Calculated properties

| crystal | case | method | remark | impurity scattering potential for holes (rms matrix element times cell volume) at q = 0.98 Å⁻¹ and 0.48 eV from the valence band edge [eV Å³] |
|---|---|---|---|---|
| C-substituted BP (F-43m, P-site dopant fraction 6.25%, dopant concentration 2.7×10²¹ cm⁻³) | regularly spaced neutral dopants, constrained to the pristine r2SCAN cell, no SO coupling | LAK on r²SCAN geometries | not checked against measurements | 5 |